Q: What does CAM-B3LYP give for In₃Al₃P₂As₃Sb (Pmm2, orthorhombic) (remark: doubtful: it includes the strain energy of another functional's geometry)?
A: The energy of mixing from In6P2As3Sb and Al6P2As3Sb in the Pmm2 structure is 14.93 meV/atom.